Q: What does transition-state theory on r2SCAN+rVV10 give for the reaction Ru(EtCp)(NC4H4) → C11H12NRu* + H* (by C-H scission; Ru(EtCp)(NC4H4) = (ethylcyclopentadienyl)(pyrrolyl)ruthenium) on clean (0001) facet of Ru (1.01 nm² cell, gas at 10 Pa) (remark: this method missed its lab check on sticking probabilities; assumes that the H is carried off; crowded by its periodic images; the adsorbed molecule has a nearly broken bond; with estimated vibrations)?
A: The log10 of the net rate per site in s⁻¹, ignoring competing reactions (150 °C) is 3.9, the log10 of the net rate per site in s⁻¹, ignoring competing reactions (250 °C) is 4.1, the log10 of the net rate per site in s⁻¹, ignoring competing reactions (350 °C) is 4.1 and the log10 of the net rate per site in s⁻¹, ignoring competing reactions (450 °C) is 4.1.

Q: What does r2SCAN on HSE06 geometries give for an Ir_Si center in quartz (silicon dioxide) (P3_221) (charge 0, spin 3/2, about C1 symmetry, nucleus: O with 2 Si at 1.60 to 1.61 Å, 4.1 Å from the atom with the most spin)?
A: The quadrupole coupling eQVzz/h of ¹⁷O is -4.98 MHz and the net spin on the atom (in its Voronoi cell) is 0.014 electrons.

Task: estimate the r2SCAN ΔSCF on r2SCAN+rVV10 geometries result for an O atom (in C4H8O; bonded to C, and to Si of the surface) of reacted butanal (inserted into a surface Si-Si bond) on Si(100)-(2×1):H,OH with one of each on every dimer and all OH along the same edge of the row (coverage 0.85 per nm²) (remark: not checked against measurements; other products may be lower).
Answer: core-level O 1s binding-energy shift (relative to O bonded to C in gaseous butanal) -2.13 eV, initial-state part of the O 1s shift (relative to O bonded to C in gaseous butanal) 0.36 eV and final-state (screening) part of the O 1s shift (relative to O bonded to C in gaseous butanal) -2.49 eV

Q: What does RPBE//r2SCAN+rVV10 give for the reaction SiHCl3(g) → SiHCl2* + Cl* (dissociative adsorption; SiHCl2 goes to the Si atom and Cl to the Sb atom) at the two atoms of one dimer (bare Si and bare Sb) on otherwise H-passivated Si(001)-2×1 surface (2.36 nm² cell) (remark: r2SCAN+rVV10 missed its lab check on barriers; a lower path may exist; other bonds change too; the surface rearranged as it relaxed)?
A: The activation barrier (from the start of the path) is 1.06 eV, the transition-state energy (relative to the separated reactants) is 1.32 eV, the reverse barrier is 0.66 eV and the overall barrier (largest rise from any state to a later one) is 1.32 eV.